DFT results

[r²SCAN+rVV10] wurtzite Al0.75Sc0.25N with Zr on 6.25% of the cation sites and compensating vacancies on 2.08% of the cation sites, (0001) film at -1% biaxial strain, one quasi-random Al32Sc12Zr3N48 cell (remark: this method missed its lab check): εxx^∞ (x ⊥ c) = 5.03, ε∞ (E ∥ c) = 5.30
[optB88-vdW//r²SCAN+rVV10] Cu₂O(100) model of the Cu native oxide, with 5.6 bridging OH sites per nm², reaction [C2H5O]* + Hf(NMe2)4 → NMe2* + [C2H5O]Hf(NMe2)3 (Hf(NMe2)4 = tetrakis(dimethylamido)hafnium) at a full inhibitor layer of ethanol (bound by EtOH + OH* → C2H5O* + H2O; 5.6 per nm²), 1.43 nm² supercell (remark: not checked against measurements): reaction energy to the fully separated products, referenced to the separated reactants = 0.47 eV